Calculated properties

formula; space group; case; functional; remark; result
InGaZnO₄ in the amorphous state; -; "Zn atom (neighbours O at 1.98, 2.12, 2.14 and 2.20 Å; H at 1.64 Å; nearest metal Zn at 2.69 Å; 1.64 Å from the defect) at an O vacancy holding one H (charge -1; as H on metal; the missing O was bonded to 1 In, 1 Ga and 2 Zn; nearest metals Zn at 1.9 Å, Zn at 2.1 Å, In at 2.7 Å, Ga at 2.7 Å and Zn at 3.1 Å)"; LAK on r2SCAN geometries; "such values missed their lab check; a learned potential made the glass; metals trap two of the electrons, and in HSE06 such forms are almost never as stable as charge +1"; "quadrupole coupling C_Q of ⁶⁷Zn 26.1 MHz; field-gradient asymmetry η 0.24"
aqueous [MoO(OH)2(H2O)3]⁺; -; distorted octahedral, doublet; ωB97M-V/SMD//B3LYP-D4 with no outer waters; -; "intrinsic atomic orbital charge on Mo 1.82 e; mean intrinsic atomic orbital charge per water ligand 0.18 e; mean intrinsic atomic orbital charge per hydroxide ligand -0.41 e; intrinsic atomic orbital charge on the oxo ligand -0.54 e; intrinsic atomic orbital charge on the most positive H 0.450 e; spin population on Mo 0.99"
gas-phase dissociative ionization e⁻ + InMe(NCO) → In(NCO)⁺ + CH3 + 2 e⁻; -; -; PBE0-D3(BJ)//ωB97X-D3(BJ); not checked against measurements; thermochemical threshold energy at 0 K 9.98 eV
orthorhombic zirconium disilicide (ZrSi₂); Cmcm, no. 63; 0.2 at.% excess Si; PBEsol + dilute-defect thermodynamics; the same calculation in r2SCAN missed its lab check on diffusion in compounds; "effective activation energy at 300 °C of diffusion by the Si vacancy, formation plus migration (along a) 3.06 eV; effective activation energy at 300 °C of diffusion by the Si interstitial, formation plus migration (along a) 3.22 eV"
amorphous Al₂O₃ with 7.2×10¹⁴ OH/cm²; -; "reaction O-H* + MoO2Cl2 → O-MoO2Cl* + HCl at a full inhibitor layer of hexafluoroacetylacetone (enol) (bound by Hhfac + OH* → C5HO2F6* + H2O; 2.7 per nm²), less one molecule per cell,, 1.11 nm² cell"; rev-vdW-DF2//r2SCAN+rVV10; "not checked against measurements; one patch of a glass that a learned potential made; the slab has a lower form"; "transition-state energy (relative to the separated reactants) 0.21 eV; activation barrier (from the adsorbed state) 0.69 eV; reaction energy (from the separated reactants to the adsorbed products) 0.00 eV; reaction energy (from the separated reactants to the separated products) 0.07 eV"
gas-phase ion-pair formation e⁻ + YCl2(SMe) → YCl(SMe)⁺ + Cl⁻ + e⁻; -; -; PBE0-D3(BJ)//ωB97X-D3(BJ); not checked against measurements; thermochemical threshold energy at 0 K 7.86 eV
gas-phase reaction Ti(NHtBu)(OMe)3 → Ti(OMe)3 + NHtBu; -; -; PBE0-D3(BJ); not checked against measurements; "bond dissociation enthalpy at 298 K 309.2 kJ/mol; reaction entropy at 298 K and 1 bar 225 J/(mol K)"
gas-phase fragmentation [CuH₂]⁺ (rearranged structure) → H⁺ + CuH; -; -; ωB97M-V//ωB97X-D3(BJ); "not checked against measurements; the double hybrid and the other functionals disagree"; dissociation energy at 0 K 8.11 eV
fifth intermediate in the aqueous cleavage of the Si-N bond of Si(NH2)2F-NHSiH3 (a cluster model of silicon nitride) by acid hydrolysis with H3O⁺; -; "6 further explicit waters, etchant at 1 mol/L, associative path; at this point: adduct"; ωB97M-V/SMD//B3LYP-D4; -; "Si-N Wiberg bond order (bond to the leaving group) 0.62; intrinsic atomic orbital charge on the central Si 1.80 e; intrinsic atomic orbital charge on the leaving N -1.16 e"
the reaction CHCHCHCHCH* → CHCHCHCHC* + H* on Ru(10-11); -; -; harmonic transition-state theory on RPBE//rev-vdW-DF2; -; "log10 of the forward rate constant in s⁻¹ (200 °C) 10.6; log10 of the forward rate constant in s⁻¹ (300 °C) 11.1; log10 of the forward rate constant in s⁻¹ (400 °C) 11.4; log10 of the backward rate constant in s⁻¹ (300 °C, per site at unit coverages) 5.1"
vacancy-compensated Sb-doped Pca2₁ ZrO₂, Sb on 18.8% of cation sites and vacancies on 4.69% of O sites; -; stress-free, one quasi-random Zr26Sb6O61 cell, single domain, axis 1 the long one and 3 along the polarization as counted from fluorite; r2SCAN+rVV10; not checked against measurements; "elastic constant C11 274 GPa; elastic constant C22 292 GPa; elastic constant C33 301 GPa; elastic constant C23 109 GPa; elastic constant C13 84 GPa; elastic constant C12 108 GPa"
the gas-phase reaction BCl2(NHiPr) → BCl2(NH2) + propene; -; -; r2SCAN-D4//PBE0-D3(BJ); not checked against measurements; activation enthalpy at 298 K (one step) 300.5 kJ/mol
initially clean amorphous HfO₂ with 2.5 O atoms per nm² each replaced by 2 Br; -; reaction O(surface) + 2 HBr(g) → 2 Br(surface) + H2O(g), 1.20 nm² cell; RPBE//r2SCAN+rVV10; "not checked against measurements; a rebuilt layer, which a real surface needn't reach; one patch of a glass that a learned potential made"; "mean reaction energy (from zero up to this coverage) -0.92 eV; mean reaction energy (from 0.8 per nm² up to this coverage) -0.50 eV"
bare Cu(100); -; MoF6 adsorbed, 1.01 nm² cell, gas at 10 Pa; transition-state theory on r2SCAN+rVV10; -; log10 of the equilibrium fractional coverage by the intact molecule, ignoring reactions (250 °C) 0.0
SiHCl₃ precursor or reactant on a dried a-SiO₂ film surface with strained, exposed Si and 1.4 free OH/nm²; -; coverage 0.69 per nm², intact; HSE06-D3//r2SCAN+rVV10; "the same calculation in r2SCAN+rVV10 missed its lab check; one small patch, and a learned potential made the glass; the surface is metastable, as it has a lower form; at best metastable, as a reacted form is lower in r2SCAN+rVV10"; adsorption energy (negative if bound) -0.72 eV
H-precovered Si₀.₅Ge₀.₅(001)-(2×1), reaction site excepted, under −2.0% epitaxial strain to match Si; -; reaction Si2H6(g) → SiH3* + SiH3* (dissociative adsorption) at the two atoms of one dimer (bare Si and bare Si), 2.36 nm² cell; ωB97M-V//r2SCAN+rVV10; "r2SCAN+rVV10 missed its lab check on barriers; a lower path may exist; one random arrangement of the alloy"; "activation barrier (from the adsorbed state) 0.75 eV; transition-state energy (relative to the separated reactants) 0.18 eV; reverse barrier 2.95 eV; overall barrier (largest rise from any state to a later one) 0.75 eV"
disilicon dinitride oxide (Si₂N₂O); -; primary O recoil, sinoite structure, axes c < b < a, bonded to 2 Si, 200-atom cell at 0 K, kicked along [-0.25 0.08 -1], 75° from pointing at a bonded neighbour, on a line that passes 0.5 Å from the Si atom 4.8 Å ahead, one trajectory after a recoil of 10.9 eV; RPBE on r2SCAN geometries; not checked against measurements; potential energy over the perfect crystal's (at the trajectory's highest frame) 8.35 eV
gas-phase formation of Zr(SiHCl₂)Cl₃ and HCl from ZrCl₄ and SiH₂Cl₂ by silylation; -; -; ωB97X-D3(BJ); -; "activation entropy at 298 K and 1 bar (from separated reactants, singlet path) -158.7 J/(mol K); zero-point contribution to the activation enthalpy (from separated reactants, singlet path) -4.5 kJ/mol"
beta-trisilicon tetranitride; P6₃/m, no. 176; Cr_Si center, charge -2, spin 2, about Cs symmetry, nucleus: Si with 4 N at 1.64 to 1.76 Å, 2.93 Å from the atom with the most spin, mean of 2 alike; r2SCAN on HSE06 geometries; -; net spin on the atom (in its Voronoi cell) 0.033 electrons
interstitial H in amorphous In-Ga-Zn oxide (In:Ga:Zn = 3:1:2); -; charge -1, as a hydroxyl whose O is bonded to Zn at 2.14 Å, In at 2.22 Å, Zn at 2.23 Å, with the next O 2.83 Å from H; r²SCAN; "a learned potential made the glass; this method's wavenumbers just missed their lab check"; "harmonic O-H stretch wavenumber 3712 cm-1; O-H bond length 0.965 Å; Bader charge of H 0.55 e"
bare Ir(111) surface; -; "Si atom (in SiH; bonded to H, and to 3 Ir of the surface) of reacted SiH2 (split into SiH (on Ir) and H (on Ir)), coverage 0.98 per nm²"; PBEsol ΔSCF on r2SCAN+rVV10 geometries; "its lab check passed, but had no case like this; other products may be lower"; core-level Si 2p3/2 binding energy (from the Fermi level, calibrated to one measured line) 99.60 eV
pristine Mo(110); -; reaction SiPh(OMe)3 → SiPh(OMe)2* + OMe* (SiPh(OMe)3 = trimethoxy(phenyl)silane), 1.12 nm² cell; optB88-vdW//r2SCAN+rVV10; not checked against measurements; reaction energy (from the separated reactants to the adsorbed products, with the surface annealed) -4.33 eV
the reaction MoCl4* + H* → MoCl3* + HCl* on Si-terminated hexagonal MoSi2(10-11); -; -; RPBE//rev-vdW-DF2; "the surface itself rearranges; the saddle is only one stage's, and another may be higher; DFT didn't follow the whole path"; activation barrier from the separately adsorbed reactants 1.13 eV
gaseous V(NMe2)2; -; name: bis(dimethylamido)vanadium; ωB97M-V//ωB97X-D3(BJ); not checked against measurements; "vertical ionization energy 6.47 eV; adiabatic ionization energy 6.09 eV"
hydrogenated amorphous silicon carbide (a-SiC:H, 42 at.% H, Si₄₀C₄₄H₆₀ cell); -; reaction Si-Si + H2O → Si-OH + H-Si of one molecule with one Si-Si bond, mean over 3 typical bonds; rev-vdW-DF2 on r2SCAN+rVV10 geometries; "barely checked against measurements; the glass is a bond-switching model; probably about 0.2 eV too low, to judge by coupled cluster on molecules; many such bonds gave no path"; "transition-state energy (relative to the free gas and the empty glass) 2.52 eV; activation barrier (from the molecule's lowest state beside the bond) 2.70 eV"
bare Si(100), with buckled dimers (p(2×2)); -; SiCl4 adsorbed, 1.18 nm² cell; transition-state theory on HSE06-D3(BJ)//r2SCAN+rVV10; not checked against measurements; "Arrhenius activation energy of molecular desorption (250 °C) 0.51 eV; log10 of the rate constant of molecular desorption in s⁻¹ (150 °C) 9.4; log10 of the rate constant of molecular desorption in s⁻¹ (250 °C) 10.6; log10 of the rate constant of molecular desorption in s⁻¹ (350 °C) 11.4; log10 of the rate constant of molecular desorption in s⁻¹ (450 °C) 11.9"
the aqueous equilibrium [Au(NH3)(H2O)]⁺ ⇌ [Au(NH3)(OH)] + H⁺; -; -; ωB97M-V/SMD//B3LYP-D4 with 12 explicit outer waters plus a DLPNO-CCSD(T) correction found without them; "the same calculation in ωB97M-V/SMD missed its lab check; the method's mean absolute error on like measurements is 1.9 log units; a structure keeps a stray imaginary mode"; pKa at 25 °C 1.4
scission of chemisorbed SiIOH into adsorbed OH and adsorbed SiI on CsCl-type RuSi(110) with Ru/Si termination; -; -; optB88-vdW//rev-vdW-DF2; not checked against measurements; reaction energy (each species adsorbed separately) 0.64 eV
Ge-doped m-ZrO₂ (P21/c), 6.25 cat% Ge; -; clamped to the polar phase's (001) plane at 0% biaxial strain, in its own lowest orientation, one quasi-random Zr30Ge2O64 cell; r2SCAN+rVV10; not checked against measurements; "shortest edge of the pseudocubic cell 5.042 Å; middle edge of the pseudocubic cell 5.269 Å; longest edge of the pseudocubic cell 5.296 Å"
bcc W(110) / one sheet of graphene / bcc W(110) junction; -; listed from the bottom up, matched at 8:11:8 surface cells, strained by up to 2%, each crystal's close-packed rows turned from the last one's by 11° then 11°, taking the sheet's zigzag rows; r2SCAN+rVV10; "an idealized interface; a layer is distorted or partly rebuilt"; "net Bader charge per area of the lower W 3.2 e/nm²; net Bader charge per area of the graphene -6.3 e/nm²; net Bader charge per area of the upper W 3.2 e/nm²"
gas-phase dissociative electron attachment e⁻ + tBuCOOH → (CH3)3CCO2⁻ + H; -; parent molecule: pivalic acid; PBE0-D3(BJ)//ωB97X-D3(BJ); not checked against measurements; thermochemical threshold energy at 0 K 1.28 eV
vacancy-compensated Sc-doped Pca2₁ Hf₀.₅Zr₀.₅O₂, Sc on 6.25% of cation sites and vacancies on 1.56% of O sites; -; (111) film at -3% biaxial strain, one quasi-random Hf15Zr15Sc2O63 cell, uniform polarization reversal through the tetragonal structure; GGA-PBEsol; "the same calculation in r2SCAN+rVV10 missed its lab check; probably an upper bound; real films switch at far lower fields"; "intrinsic coercive field from the path's steepest slope (forward) 7.1 MV/cm; intrinsic coercive field from the path's steepest slope (backward) 7.7 MV/cm"